First-principles data

| Formula | System | Functional | Remark | Result |
|---|---|---|---|---|
| aqueous Si(OH)₂F-OSiH₃ + OH⁻ reaction (Si–O cleavage, SiO₂ cluster model) | 4 additional explicit water molecules, 1 M etchant, associative mechanism | ωB97M-V/C-PCM//B3LYP-D4 | this method missed its lab check | Gibbs energy of the reactant complex relative to the separated reactants (25 °C) -32.5 kJ/mol; Gibbs energy of the first transition state relative to the separated reactants (Si-O forms and 2 H transfers, 25 °C) 18.1 kJ/mol; Gibbs energy of the intermediate relative to the separated reactants (adduct, 25 °C) -28.8 kJ/mol; Gibbs energy of the second transition state relative to the separated reactants (Si-O breaks, 25 °C) 10.8 kJ/mol; Gibbs energy of the product complex relative to the separated reactants (25 °C) -25.6 kJ/mol |
| cleavage of SiH₂I₂* into SiH₂I* + I* on a CoSi₂(111) slab terminated by Si and pre-covered by 6.3 CH₂CHCH₂ per nm² | A = 1.12 nm² | rev-vdW-DF2 | this method missed its lab check on clean surfaces' barriers; the surface itself rearranges; the search may have missed a lower arrangement of the layer; a lower path may have been missed; no saddle, and the path may rise further | energy of the proposed path's top above the adsorbed reactant 2.19 eV; energy of the proposed path's top relative to the gas-phase reactant 1.71 eV |
| otherwise H-covered Ge(110) | band of the Ge-H stretch of GeH bonded to three Ge (one mode per cell) beside the reacting site before the step SiH4(g) → SiH3* + H* (at two bonded surface atoms (bare Ge and bare Ge)), 1.4 nm² cell | rev-vdW-DF2 | not checked against measurements | infrared intensity (per cell, field normal to the surface) 15 km/mol |
| amorphous In-Ga oxide (In:Ga = 1:5) | O atom (bonded to 1 In and 2 Ga at 1.85 to 2.16 Å), defect-free, quenched sample 6 | DFT-r2SCAN | such values missed their lab check; a learned potential made the glass | quadrupole coupling C_Q of ¹⁷O 5.49 MHz; field-gradient asymmetry η 0.37 |
| wurtzite AlN doped with 25% Dy on the cation sites | cell and ions relaxed to zero stress, single Al₃₆Dy₁₂N₄₈ SQS cell | r2SCAN+rVV10 | - | mean internal parameter u 0.3887 |
| non-crystalline In–Ga–Zn oxide with [In]:[Ga]:[Zn] = 4:1:1 | O atom (neighbours Zn at 1.91 Å (which has 4 O), In at 2.07 Å (5 O), In at 2.15 Å (4 O); 3.46 Å from the defect) at an O vacancy (charge 0; the missing O was bonded to 3 In and 1 Zn; nearest metals In at 1.9 Å, In at 2.2 Å, Zn at 2.5 Å, In at 2.6 Å and Ga at 3.2 Å) | LAK ΔSCF on r2SCAN geometries | not checked against measurements; a learned potential made the glass | core-level O 1s binding-energy shift (relative to its element's mean in the defect-free film) -0.72 eV |
| bare Pt(111) surface | reaction Si2H6 → SiH3* + SiH3* (dissociative adsorption), surface supercell of 1.07 nm² | rev-vdW-DF2//r2SCAN+rVV10 | not checked against measurements; its electronic state is in doubt; other bonds change too | reaction energy (from the separated reactants to the product) -4.55 eV |
| non-crystalline In–Ga–Zn oxide with [In]:[Ga]:[Zn] = 2:3:1 | O atom (bonded to 2 In and 1 Ga at 1.85 to 2.19 Å), non-defective cell, melt-quench realization 3 | DFT-r2SCAN | such values missed their lab check; a learned potential made the glass | quadrupole coupling C_Q of ¹⁷O 5.84 MHz; field-gradient asymmetry η 0.53 |
| Si(110) surface with each topmost Si atom bonded to one H atom | etch step (*Si)SiCl3 → *SiCl + SiCl2(g) (SiCl2 leaving; once the site has reacted with 2 HCl), in-plane cell area of 1.25 nm² | HSE06-D3(BJ)//r2SCAN+rVV10 with a CCSD(T) cluster correction | r2SCAN+rVV10 missed its lab check on desorption; may include the relief of strain in an etched pit; other bonds change too | reaction energy (to the separated products) -0.46 eV; desorption energy of the gaseous product 0.45 eV |
| Al(Me-amd)Cl* → Al(Me-amd)* + Cl* on the Al/Ru-terminated RuAl(110) surface | Me-amd: N,N'-dimethylacetamidinate | rev-vdW-DF2 | this method puts whole depositions too far uphill | reaction energy (each species adsorbed separately) 0.12 eV |
| ferroelectric orthorhombic hafnium oxide | Mg at the Hf position complexed with Mg at the Hf position, charge -1, spin 1/2, about C1 symmetry, nucleus: O with 1 O at 1.33 Å, 1 Mg at 2.06 Å and 1 Hf at 2.30 Å, with the most spin | DFT-HSE06 | this charge is never the stable one; the electron may be partly the host's own | principal ¹⁷O hyperfine value (smallest in size) 41.8 MHz; principal ¹⁷O hyperfine value (middle in size) 44.4 MHz; principal ¹⁷O hyperfine value (largest in size) -220 MHz; core-polarization part of the isotropic ¹⁷O hyperfine coupling 72.5 MHz |
| one Re atom on substrate-free monolayer 1H-WS₂ with a W-centred vacancy complex that includes all six S neighbours, three from each face | adsorption site, 74-atom periodic sheet | r2SCAN+rVV10 | - | highest filled level relative to the vacuum (on the atom's side) -5.76 eV; lowest empty level relative to the vacuum (on the atom's side) -5.26 eV |
| rupture of the Si–N linkage of Si(CH₃)(NH₂)₂-NHSiH₃ (a molecular model of SiCN) on attack by HF together with HCl in water | extra explicit H2O: 3, etchant: 1 mol/L, preassociated, mechanism: associative | r2SCAN-D4/SMD//B3LYP-D4 | this method missed its lab check; no saddle was found, so a constrained structure stands in for it | Gibbs energy of the fourth transition state relative to the separated reactants (Si-N breaks, 25 °C) -68.5 kJ/mol |
| a-InGaZnO₄ cooled at a rate of 3 × 10¹² K/s | O atom (bonded to 2 Ga and 1 Zn; to 1 In, 2 Ga and 1 Zn without the defect; 2.53 Å from the defect) at an O vacancy (charge +2; the missing O was bonded to 1 Ga and 2 Zn; nearest metals Zn at 2.1 Å, Ga at 2.1 Å, Zn at 2.9 Å, In at 2.9 Å and Ga at 3.1 Å) | DFT-r2SCAN | such values missed their lab check; a learned potential made the glass; includes a lasting rearrangement of the glass | quadrupole coupling C_Q of ¹⁷O 6.56 MHz; field-gradient asymmetry η 0.50 |
| CH2 adsorbed on Mo(110) precovered with 1.1 PhMe per nm² | A = 1.75 nm² | optB88-vdW//rev-vdW-DF2 | the same calculation in rev-vdW-DF2 missed its lab check on clean surfaces | formation energy (against CH4(g) and H2(g)) 0.28 eV |
| pristine Rh(111) | ordered monolayer of the carboxylic acid C8H8O2 (R-COOH → RCOO* + ½ H2, R = benzyl), areal density 3.22 nm⁻², 1-molecule supercell | optB88-vdW on rev-vdW-DF2 geometries | not checked against measurements; noisy by about 0.05 eV | work function of the uncoated surface 5.46 eV |
| Hf/N-terminated HfN(100) with adsorbed Hf(N(CH₃)₂)4(NH₃) | - | rev-vdW-DF2 | this method missed its lab check | formation energy (against Hf(s), CH4(g), NH3(g) and H2(g)) 2.27 eV |
| initially bare Nb(110), after adsorbing 4.3 S per nm² | 0.92 nm² cell | r2SCAN+rVV10 | this method missed its lab check on level shifts | work function 5.04 eV; change in work function from the unmodified surface 0.35 eV |
| aqueous Ti(OH)₃-OTi(OH)₃ + HF reaction (Ti–O cleavage, TiO₂ cluster model) | 2 additional explicit waters, etchant concentration 1 mol/L, via initial coordination of the entering group to the metal | PBE0-D3(BJ)/SMD//B3LYP-D4 | this method missed its lab check; the change with temperature is unreliable; the metal has fewer neighbors than in many solids, so may react far more easily than its film; the metal may hold too few waters; ωB97M-V's barriers on metals are below measured ones; forms with a further bridge, which can be much lower, were left out | log10 of the Eyring rate per bond in s⁻¹ (80 °C, 1 mol/L of etchant) 4.0 |
| fluorinated bixbyite In₂O₃(111) with 3.4 F/nm² | ligand transfer F* + AlH(CH3)2 → H* + AlF(CH3)2, which hands H to a top In atom (originally bonded to 3 O and 3 F), cell area 1.78 nm² | r2SCAN+rVV10 | - | Bader charge of the reacting In atom at the transition state 1.76 e; Bader charge of the reacting F atom at the transition state -0.83 e; Bader charge of the reacting Al atom at the transition state 2.42 e; Bader charge of the reacting H atom at the transition state -0.45 e |
| 4H-silicon carbide | O at an interstitial site complexed with Be at the Si position, 4H polytype, charge -1, spin 1/2, on the quasi-cubic site of Si, about Cs symmetry, nucleus: Si with 1 O at 1.67 Å and 3 C at 1.83 to 1.87 Å, 2.49 Å from the atom with the most spin | r2SCAN on HSE06 geometries | the isotropic part lacks core polarization | isotropic ²⁹Si hyperfine coupling a -51.3 MHz; axial ²⁹Si hyperfine coupling b (A∥ = a + 2b) -2.24 MHz |
| indium gallium oxide (amorphous, 1 In per 2 Ga) | O atom (bonded to 3 Ga; 3.90 Å from the defect) at interstitial H (charge -1; as a hydroxyl; nearest metals Ga at 2.4 Å, In at 2.7 Å, Ga at 2.8 Å, Ga at 3.1 Å and Ga at 3.2 Å) | HSE06 on r2SCAN geometries | such values missed their lab check; a learned potential made the glass; metals trap two of the electrons, and in HSE06 such forms are almost never as stable as charge +1; includes a lasting rearrangement of the glass | quadrupole coupling C_Q of ¹⁷O 3.75 MHz |
| bare Pd(111) | ordered monolayer of the thiol C12H26S (R-SH → RS* + ½ H2, R = dodecyl), 5.09 molecules per nm², 1 per cell | rev-vdW-DF2 | this kind of calculation missed its lab check; r2SCAN+rVV10's magnetism here may be an artefact | monolayer thickness (from the uncoated surface's top atom to the molecules', not counting H) 15.2 Å |
| praseodymium-doped o-HfO₂ (Pbcn), dopant content 6.25% of cation sites, compensating oxygen-vacancy content 1.56% of oxygen sites | cell and ions relaxed to zero stress, single Hf₃₀Pr₂O₆₃ SQS cell | r2SCAN+rVV10 | not checked against measurements | shortest edge of the pseudocubic cell 4.971 Å; middle edge of the pseudocubic cell 5.208 Å; longest edge of the pseudocubic cell 5.644 Å |